Calculated properties

With r2SCAN+rVV10//rev-vdW-DF2, we obtain for Ru(PF3)3* on Al-terminated RuAl(100) (remark: the same calculation in rev-vdW-DF2 missed its lab check; some starts fell apart, so it may be short-lived) an E_form using solid Ru and HF, PH3 and H2 gases as references of -9.27 eV. With r2SCAN, we obtain for a-In-Ga-O (In:Ga = 1:1) containing an O_i defect (site hosting a peroxide anion at net defect charge 0, cation–O distances 1.91 Å (Ga) and 2.34 Å (In) for one atom, 2.13 and 2.28 Å (both In) for the other, electron chemical potential at the CBM, ½O2 reference state) (remark: a learned potential made the glass; not checked against measurements, and a related check on crystals missed; a single hole may be bound too weakly; one site in one model; includes a lasting rearrangement of the glass) an E_form, charge state -1 of -0.30 eV. Calculations on adsorbed CCHNHC on Ni(111) with r2SCAN+rVV10//rev-vdW-DF2 (remark: the same calculation in rev-vdW-DF2 missed its lab check) yield a formation energy relative to CH4(g), NH3(g) and H2(g) of 4.79 eV. Calculations on adsorbed C2 on Ir(111) with RPBE//rev-vdW-DF2 (remark: the same calculation in rev-vdW-DF2 missed its lab check) yield a ΔE_form (ref. CH4(g) and H2(g)) of 4.35 eV. Calculations on Si2 adsorbed on Si-terminated NiSi2(111) with rev-vdW-DF2 (remark: this method missed its lab check; an adsorbate's atoms are at most weakly bonded to each other; some starts fell apart, so it may be short-lived) yield a ΔE_form (ref. SiH4(g) and H2(g)) of 0.56 eV. Calculations on CH2CHCH on the Al/Ni-terminated (110) surface of NiAl at an initial Al(CH3) coverage of 6.4 nm⁻² (surface cell area 0.94 nm²) with rev-vdW-DF2 (remark: this method missed its lab check on clean surfaces; the layer rearranges into a higher form than its reference, and a lower one may exist; an adsorbed state may be short-lived) yield a ΔE_form (ref. CH4(g) and H2(g)) of 4.62 eV and a ΔΔE_ads vs. clean surface (positive = weaker binding) of 1.24 eV. Calculations on SiCl3* on Si-terminated NbSi2(10-12) with r2SCAN+rVV10//rev-vdW-DF2 (remark: the same calculation in rev-vdW-DF2 missed its lab check) yield a formation energy relative to HCl(g), SiH4(g) and H2(g) of -3.30 eV. With RPBE//rev-vdW-DF2, we obtain for NiCp adsorbed on Ni/Si-terminated NiSi(010) (axes b < a < c) (remark: the same calculation in rev-vdW-DF2 missed its lab check) an energy of formation from Ni(s), CH4(g) and H2(g) of 5.57 eV. Calculations on interstitial fluorine in amorphous indium gallium zinc oxide (In:Ga:Zn = 1:3:2) (fluoride site in the -1 state, F–cation distances 1.98 Å (Ga) and 2.37 Å (In), E_F at the CB edge, ref. ½F2) with HSE06 (remark: a learned potential made the glass; not checked against measurements; one site in one model) yield an E_form, charge state -1 of -2.94 eV. Calculations on a-InGaZnO (In:Ga:Zn = 4:2:3) with one O atom replaced by N (for E_F at the conduction band minimum and ½N2 and ½O2 reservoirs, at the oxygen site formerly bound to indium at 2.07, 2.10 and 2.17 Å) with HSE06 (remark: a learned potential made the glass; not checked against measurements, and a related check on crystals missed; a single hole may be bound too weakly; one site in one model) yield an E_form, charge state 0 of 4.68 eV. Calculations on HfCp adsorbed on Si-terminated HfSi(210) (axes b < c < a) with RPBE//rev-vdW-DF2 (remark: the same calculation in rev-vdW-DF2 missed its lab check) yield an energy of formation from Hf(s), CH4(g) and H2(g) of 5.71 eV. Calculations on F on O's site in amorphous In-Ga-Zn oxide (In:Ga:Zn = 2:2:1) (at an O site originally bonded to Ga at 1.83 Å, Ga at 1.87 Å, In at 2.19 Å, Fermi level at the conduction band minimum, against ½F2 and ½O2) with HSE06 (remark: a learned potential made the glass; not checked against measurements; one site in one model) yield an E_form, charge state +1 of -0.61 eV and an E_form, charge state -1 of 0.56 eV. Calculations on an O vacancy near the interface of amorphous SiO2 on amorphous InGaZnO4 (model 2) (4.4 Å into the amorphous InGaZnO4 from interface 2, at a site bonded to 1 Ga + 1 In + 1 Zn, Fermi level at the VBM of amorphous InGaZnO4, against O2 molecules) with HSE06 (remark: one site in one model; the defect moves or rebonds away from this site; not converged with the cell's size; a lower structure may be missing; not checked against measurements) yield an E_form(q = +2) of -3.04 eV. With r2SCAN+rVV10//rev-vdW-DF2, we obtain for WCp adsorbed on W(110) (remark: the same calculation in rev-vdW-DF2 missed its lab check) an energy of formation from W(s), CH4(g) and H2(g) of 5.37 eV. With HSE06 (relaxed in HSE06), we obtain for interstitial chlorine in amorphous indium gallium zinc oxide (In:Ga:Zn = 10:1:1) (at a site where it rests at charge -1 as a chloride ion, with Cl bonded to Ga at 2.30 Å, In at 2.79 Å, In at 2.90 Å, In at 2.93 Å, Fermi level at the conduction band minimum, against ½Cl2) (remark: a learned potential made the glass; not checked against measurements; one site in one model; includes a lasting rearrangement of the glass) an E_form, charge state -1 of -0.37 eV. Calculations on a Si vacancy near the interface of SiO2 on Si0.75Ge0.25(001) strained to Si (2.0 Å into the Si0.75Ge0.25 from interface 2, at a site bonded to 4 Si, Fermi level at the VBM of Si0.75Ge0.25, against Si) with r2SCAN (remark: one site in one model; includes a wider rearrangement of the stack; not converged with the cell's size; not checked against measurements) yield an E_form(q = +2) of 3.89 eV. With HISS, we obtain for Cl occupying the oxygen site in a-InGaZnO4 (O site, original bond lengths 1.96 Å (Zn), 2.03 Å (In), 2.08 Å (In), Fermi energy at the CBM, relative to ½Cl2 and ½O2) (remark: a learned potential made the glass; not checked against measurements; one site in one model) an E_form, charge state +1 of 1.83 eV. Calculations on adsorbed BCl on Rh(211) with rev-vdW-DF2 (remark: this method missed its lab check) yield a formation energy relative to BH3(g), HCl(g) and H2(g) of -3.17 eV. Calculations on F occupying the oxygen site in a-Ga2O3 (for E_F at the conduction band minimum and ½F2 and ½O2 reservoirs, at the oxygen site formerly bound to gallium at 1.81, 1.89 and 1.90 Å) with r2SCAN (remark: a learned potential made the glass; not checked against measurements; one site in one model; the ion has left its site, so it's more like an interstitial near a neutral vacancy) yield an E_form, charge state -1 of 0.18 eV. Calculations on SiCl on Si/Ti-terminated Ti5Si3(0001) with rev-vdW-DF2 (remark: this method missed its lab check; the program warned about an electronic state) yield a formation energy relative to SiH4(g), HCl(g) and H2(g) of -1.83 eV. Calculations on oxygen vacancy near the a-Al2O3/a-SiO2 interface (interface 1, depth 1.7 Å into a-SiO2, first shell of 2 Si, Fermi energy at the a-Al2O3 VBM, molecular O2 as reference) with HISS (remark: one site in one model; not converged with the cell's size; not checked against measurements) yield an E_form(q = +2) of -1.48 eV. With HSE06, we obtain for interstitial oxygen in amorphous indium gallium zinc oxide (In:Ga:Zn = 5:1:3) (at a site where it rests at charge 0 as a peroxide ion, with O bonded to Ga at 1.92 Å, In at 2.46 Å, In at 2.61 Å, and O bonded to Zn at 2.11 Å, In at 2.15 Å, Fermi level at the conduction band minimum, against ½O2) (remark: a learned potential made the glass; not checked against measurements, and a related check on crystals missed; a single hole may be bound too weakly; one site in one model) an E_form, charge state -1 of 0.42 eV. Calculations on atomic H adsorbed on Si-terminated tetragonal MoSi2(112) precovered with 2.4 N(CH3)2 per nm² (1.24 nm² cell) with r2SCAN+rVV10//rev-vdW-DF2 (remark: the same calculation in rev-vdW-DF2 missed its lab check on clean surfaces) yield a formation energy E_f with respect to gaseous H2 of -0.45 eV and a ΔΔE_ads vs. clean surface (positive = weaker binding) of 0.18 eV. With HISS, we obtain for a-InGaZnO (In:Ga:Zn = 2:1:3) with one O atom replaced by F (on a threefold O site with Zn (1.85, 2.10 Å) and In (2.15 Å) neighbors in the defect-free host, Fermi energy at the conduction band edge, with respect to ½F2 and ½O2) (remark: a learned potential made the glass; not checked against measurements; one site in one model; includes a lasting rearrangement of the glass) an E_form, charge state -1 of 0.17 eV. With HSE06 (relaxed in HSE06), we obtain for interstitial hydrogen in amorphous indium gallium zinc oxide (In:Ga:Zn = 1:4:1) (mean over sites, Fermi level at the conduction band minimum, against ½H2) (remark: a learned potential made the glass; not checked against measurements; some of its traps are shallow in r2SCAN, and may ionise in a larger cell) an E_form, charge state -1 of 0.35 eV. With r2SCAN+rVV10//rev-vdW-DF2, we obtain for the cyclic fragment cyclo[CH(Si)CHCHCHCH] on the Si-terminated IrSi(011) slab (cell axes b < a < c) (remark: the same calculation in rev-vdW-DF2 missed its lab check) a formation energy relative to SiH4(g), CH4(g) and H2(g) of 4.73 eV. Calculations on interstitial O in amorphous In-Ga-Zn oxide (In:Ga:Zn = 3:1:1) (at a site where it rests at charge 0 as a peroxide ion, with O bonded to In at 2.11 Å, In at 2.11 Å, and O bonded to Zn at 2.06 Å, In at 2.15 Å, Fermi level at the conduction band minimum, against ½O2) with HSE06 (relaxed in HSE06) (remark: a learned potential made the glass; not checked against measurements, and a related check on crystals missed; one site in one model; a lower form of another sort isn't counted) yield an E_form, charge state -1 of 0.54 eV. Calculations on SiFN(CH3)2 adspecies on the Si-terminated (011) surface of PtSi (cell axes b < a < c) with r2SCAN+rVV10//rev-vdW-DF2 (remark: the same calculation in rev-vdW-DF2 missed its lab check) yield a formation energy relative to CH4(g), NH3(g), SiH4(g), HF(g) and H2(g) of -1.07 eV. Calculations on Mo(cyclo[CCHCHCHCH])Cp adsorbed on Mo(321) with RPBE//rev-vdW-DF2 (remark: the same calculation in rev-vdW-DF2 missed its lab check) yield an energy of formation from Mo(s), CH4(g) and H2(g) of 10.81 eV. With rev-vdW-DF2, we obtain for Co(CO)(NO) on Al/Co-terminated CoAl(110) (remark: this method missed its lab check) a formation energy relative to Co(s), CH4(g), H2O(g), NH3(g) and H2(g) of 3.00 eV. Calculations on AlH(CH3) adsorbed on Al-terminated θ-CuAl2(001) precovered with 2.2 acac per nm² (1.83 nm² cell, acac: acetylacetonate) with rev-vdW-DF2 (remark: this method missed its lab check on clean surfaces; the surface itself rearranges; the layer has a lower arrangement that the search missed) yield a ΔE_form with Al(s) and CH4(g) as reference states of -0.27 eV. With optB88-vdW//rev-vdW-DF2, we obtain for Mo(NH3)(CO)2 adsorbed on Mo/N-terminated β-Mo2N(001) (remark: the same calculation in rev-vdW-DF2 missed its lab check; the surface itself rearranges) a formation energy relative to Mo(s), CH4(g), H2O(g), NH3(g) and H2(g) of 0.96 eV.